Computed values

With r2SCAN+rVV10 with independent particles and HSE06's gap, we obtain for Hg3Ta2O2F8 (C2/m) an ion-clamped dielectric constant within the independent-particle approximation (IPA) of 3.67, a V_d of 7.9, a maximum theoretical power conversion efficiency (PCE) of a solar absorber layer 500 nm thick of 2.9 % and an abs. coeff. (589 nm) of 0.00 per μm.

Calculations on SrPtH₄ (P4/mmm) with r2SCAN with independent particles and r2SCAN's gap yield an ion-clamped dielectric constant within the independent-particle approximation (IPA) of 8.10 and a polarization anisotropy of the absorption onset of 1.89 eV.

With r2SCAN with independent particles and HSE06's gap, we obtain for InGaTeO₆ (P312) (gap: HSE06, wavelength: 1064, thickness: 500) an ion-clamped dielectric constant within the independent-particle approximation (IPA) of 3.88.

Calculations on Sn₃S₂Cl₂ (R3̄m) with r2SCAN+rVV10 with independent particles and r2SCAN+rVV10's gap yield an ion-clamped dielectric constant within the independent-particle approximation (IPA) of 11.90 and a polarization anisotropy of the absorption onset of 0.28 eV.

Calculations on MgGe₂Se₂ (P3̄m1) with r2SCAN+rVV10 with independent particles and r2SCAN+rVV10's gap yield an ion-clamped dielectric constant within the independent-particle approximation (IPA) of 13.65 and a polarization anisotropy of the absorption onset of 1.72 eV.

Calculations on HgTe₂O₅ (Pbcn) with r2SCAN with independent particles and HSE06's gap yield an ion-clamped dielectric constant within the independent-particle approximation (IPA) of 4.29, a V_d of 18.9, a polarization anisotropy of the absorption onset of 0.08 eV, a maximum theoretical power conversion efficiency (PCE) of a solar absorber layer 500 nm thick of 0.9 % and an abs. coeff. (589 nm) of 0.00 per μm.

Calculations on PdBrCl (P2₁/c) with an independent-particle absorption spectrum (r2SCAN+rVV10, shifted to HSE06's gap) yield an ion-clamped dielectric constant within the independent-particle approximation (IPA) of 7.28, a polarization anisotropy of the absorption onset of 0.21 eV and a calculated absorption onset relative to the band gap of 0.05 eV.

With an independent-particle absorption spectrum (r2SCAN, shifted to HSE06's gap), we obtain for SrZnO₂ (Cmcm) an ion-clamped dielectric constant within the independent-particle approximation (IPA) of 3.41, a Δn(ω→0) in the IPA of 0.098, a static refractive index in the independent-particle approximation of 1.85, a V_d of 26.1, a polarization anisotropy of the absorption onset of 1.41 eV and a calculated absorption onset relative to the band gap of 1.13 eV.

Calculations on YHfO₂N (R3m) (gap: HSE06, wavelength: 589, thickness: 500) with r2SCAN+rVV10 with independent particles and HSE06's gap yield an ion-clamped dielectric constant within the independent-particle approximation (IPA) of 4.68.

Calculations on Cs₂Ag₃I₇ (Pm) with r2SCAN+rVV10 with independent particles and HSE06's gap yield an ion-clamped dielectric constant within the independent-particle approximation (IPA) of 5.28, a polarization anisotropy of the absorption onset of 1.93 eV, a maximum theoretical power conversion efficiency (PCE) of a solar absorber layer 500 nm thick of 24.3 % and an abs. coeff. (589 nm) of 10.46 per μm.

With r2SCAN with independent particles and HSE06's gap, we obtain for CsRbBr6 (P21) an ion-clamped dielectric constant within the independent-particle approximation (IPA) of 4.07, a polarization anisotropy of the absorption onset of 0.21 eV, a maximum theoretical power conversion efficiency (PCE) of a solar absorber layer 500 nm thick of 4.1 % and an abs. coeff. (589 nm) of 0.00 per μm.

Calculations on CsRb₂OBr (P4/mmm) with r2SCAN+rVV10 with independent particles and r2SCAN+rVV10's gap yield an ion-clamped dielectric constant within the independent-particle approximation (IPA) of 3.10 and a polarization anisotropy of the absorption onset of 1.48 eV.

With r2SCAN+rVV10 with independent particles and HSE06's gap, we obtain for KAuBr₃ (C2/m) an ion-clamped dielectric constant within the independent-particle approximation (IPA) of 7.44 and a polarization anisotropy of the absorption onset of 0.58 eV.

With an independent-particle absorption spectrum (r2SCAN, shifted to HSE06's gap), we obtain for KICl₂ (R3̄m) an ion-clamped dielectric constant within the independent-particle approximation (IPA) of 3.62, a polarization anisotropy of the absorption onset of 0.00 eV and a calculated absorption onset relative to the band gap of 0.33 eV.

With r2SCAN+rVV10 with independent particles and HSE06's gap, we obtain for NaGe₂N₃ (Cmc2₁) an ion-clamped dielectric constant within the independent-particle approximation (IPA) of 4.34, a V_d of 30.1, a polarization anisotropy of the absorption onset of 0.42 eV and an abs. coeff. (589 nm) of 0.00 per μm.

Calculations on zircon-type LuPO4 (I41/amd) (gap: HSE06, wavelength: 589, thickness: 500) with r2SCAN with independent particles and HSE06's gap yield an ion-clamped dielectric constant within the independent-particle approximation (IPA) of 3.10.

Calculations on BiSBr (Pnma) with r2SCAN+rVV10 with independent particles and r2SCAN+rVV10's gap yield an ion-clamped dielectric constant within the independent-particle approximation (IPA) of 8.78 and a polarization anisotropy of the absorption onset of 0.27 eV.

Calculations on LiCa3NbN4 (P-1) with r2SCAN with independent particles and HSE06's gap yield an ion-clamped dielectric constant within the independent-particle approximation (IPA) of 5.32, a V_d of 12.9, a polarization anisotropy of the absorption onset of 0.16 eV, a maximum theoretical power conversion efficiency (PCE) of a solar absorber layer 500 nm thick of 2.0 % and an abs. coeff. (589 nm) of 0.00 per μm.

Calculations on Mo₃Se₂S₄ (P6̄2m) with r2SCAN+rVV10 with independent particles and HSE06's gap yield an ion-clamped dielectric constant within the independent-particle approximation (IPA) of 10.75, a polarization anisotropy of the absorption onset of 0.75 eV, a maximum theoretical power conversion efficiency (PCE) of a solar absorber layer 500 nm thick of 16.4 % and an abs. coeff. (589 nm) of 0.11 per μm.

With r2SCAN with independent particles and HSE06's gap, we obtain for Cs₂OsWO₈ (I4̄2m) (gap: HSE06, wavelength: 589, thickness: 500) an ion-clamped dielectric constant within the independent-particle approximation (IPA) of 3.56.

Calculations on NbI₅Cl₆ (P1̄) with r2SCAN+rVV10 with independent particles and HSE06's gap yield an ion-clamped dielectric constant within the independent-particle approximation (IPA) of 6.11, a polarization anisotropy of the absorption onset of 0.18 eV, a maximum theoretical power conversion efficiency (PCE) of a solar absorber layer 500 nm thick of 20.6 % and an abs. coeff. (589 nm) of 5.05 per μm.

Calculations on Ca₂BCF₃ (Cmce) with r2SCAN+rVV10 with independent particles and HSE06's gap yield an ion-clamped dielectric constant within the independent-particle approximation (IPA) of 4.79, a polarization anisotropy of the absorption onset of 2.50 eV, a maximum theoretical power conversion efficiency (PCE) of a solar absorber layer 500 nm thick of 25.6 % and an abs. coeff. (589 nm) of 33.21 per μm.

With r2SCAN with independent particles and HSE06's gap, we obtain for baddeleyite-type NbON (P2₁/c) an ion-clamped dielectric constant within the independent-particle approximation (IPA) of 8.42, a V_d of 10.7, a polarization anisotropy of the absorption onset of 0.27 eV, a maximum theoretical power conversion efficiency (PCE) of a solar absorber layer 500 nm thick of 4.4 % and an abs. coeff. (589 nm) of 0.00 per μm.

Calculations on CsAu3S2 (P-3m1) with an independent-particle absorption spectrum (r2SCAN, shifted to HSE06's gap) yield an ion-clamped dielectric constant within the independent-particle approximation (IPA) of 5.37, a V_d of 9.9, a polarization anisotropy of the absorption onset of 0.08 eV and a calculated absorption onset relative to the band gap of 0.19 eV.

Calculations on CsNbMoO6 (Ima2) with r2SCAN with independent particles and HSE06's gap yield an ion-clamped dielectric constant within the independent-particle approximation (IPA) of 4.59, a V_d of 18.0, a polarization anisotropy of the absorption onset of 0.14 eV and an abs. coeff. (589 nm) of 0.00 per μm.

With r2SCAN+rVV10 with independent particles and HSE06's gap, we obtain for Sr₃LaSbTe₃ (P4/mmm) an ion-clamped dielectric constant within the independent-particle approximation (IPA) of 8.52, a polarization anisotropy of the absorption onset of 1.11 eV, a maximum theoretical power conversion efficiency (PCE) of a solar absorber layer 500 nm thick of 14.2 % and an abs. coeff. (589 nm) of 10.68 per μm.

Calculations on CsZnAs (C2/m) with r2SCAN+rVV10 with independent particles and HSE06's gap yield an ion-clamped dielectric constant within the independent-particle approximation (IPA) of 6.79, a polarization anisotropy of the absorption onset of 0.73 eV, a maximum theoretical power conversion efficiency (PCE) of a solar absorber layer 500 nm thick of 21.6 % and an abs. coeff. (589 nm) of 1.92 per μm.

With an independent-particle absorption spectrum (r2SCAN, shifted to HSE06's gap), we obtain for KCuZrS₃ (Cmcm) an ion-clamped dielectric constant within the independent-particle approximation (IPA) of 6.90, a Δn(ω→0) in the IPA of 0.427, a static refractive index in the independent-particle approximation of 2.63, a polarization anisotropy of the absorption onset of 0.74 eV and a calculated absorption onset relative to the band gap of 0.05 eV.

With an independent-particle absorption spectrum (r2SCAN+rVV10, shifted to HSE06's gap), we obtain for CuInBr₄ (P4̄2c) an ion-clamped dielectric constant within the independent-particle approximation (IPA) of 3.93, a Δn(ω→0) in the IPA of 0.033, a static refractive index in the independent-particle approximation of 1.98, a polarization anisotropy of the absorption onset of 0.05 eV and a calculated absorption onset relative to the band gap of 0.05 eV.

With r2SCAN+rVV10 with independent particles and HSE06's gap, we obtain for Rb₂Na₂BaP₂ (R3̄m) an ion-clamped dielectric constant within the independent-particle approximation (IPA) of 6.75, a polarization anisotropy of the absorption onset of 0.05 eV and an abs. coeff. (589 nm) of 27.76 per μm.

With an independent-particle absorption spectrum (r2SCAN, shifted to HSE06's gap), we obtain for BaGeTeS (Pmn21) an ion-clamped dielectric constant within the independent-particle approximation (IPA) of 10.69, a Δn(ω→0) in the IPA of 0.388, a static refractive index in the independent-particle approximation of 3.27, a polarization anisotropy of the absorption onset of 0.44 eV and a calculated absorption onset relative to the band gap of 0.08 eV.

Calculations on YOBr2 (C2/m) with r2SCAN+rVV10 with independent particles and HSE06's gap yield an ion-clamped dielectric constant within the independent-particle approximation (IPA) of 3.97, a V_d of 24.3 and an abs. coeff. (589 nm) of 0.00 per μm.